{"compound": "monoclinic H4CoO2Br2", "space_group": "C2/m, monoclinic", "system": "neutral native O interstitial, 27-atom supercell", "method": "SCAN+rVV10", "remark": "doubtful", "computed widest gap near the Fermi level [eV]": 1.612}
{"compound": "rhombohedral Ga4Al3P3As4", "space_group": "R3m, rhombohedral", "method": "r2SCAN", "lattice constant a [Å]": 3.948, "lattice constant c [Å]": 67.67}
{"compound": "MgLaSn", "space_group": "I4/mmm", "system": "neutral O interstitial, 30-atom cell", "method": "HSE06", "remark": "doubtful: the average over energy may be far from the value at the Fermi level itself, and can even change the other way", "density of states within about 0.4 eV of the Fermi level [states/eV per atom]": 0.355}
{"compound": "Nb4WSi3", "space_group": "I4/mcm", "system": "(101) surface, 9.0 Å film", "method": "HISS", "remark": "doubtful: it includes the strain energy of another functional's geometry", "surface energy [J/m²]": 2.57}
{"compound": "orthorhombic GdTiO3", "space_group": "Pnma, orthorhombic", "method": "r2SCAN", "density of states within about 0.4 eV of the Fermi level [states/eV per atom]": 0.388, "largest spin moment on one atom [μB]": 6.792}
{"compound": "monoclinic NaLiZnSe2", "space_group": "C2/m, monoclinic", "system": "(010) slab, 8.1 Å slab", "method": "r2SCAN", "ionization energy [eV]": 5.04}
{"compound": "cubic K4Ba4Hg4BiSb3", "space_group": "P-43m, cubic", "method": "r²SCAN+D3(BJ)", "remark": "doubtful: it includes the strain energy of another functional's geometry", "energy of mixing from KBaHgBi and KBaHgSb in the F-43m structure [meV/atom]": 0.096}
{"compound": "MgSc4Cu5", "space_group": "P4/mmm", "system": "neutral Mg vacancy, 40-atom cell, from the pure elements", "method": "PET-OMat-S (machine-learned potential)", "formation energy [eV]": 1.80}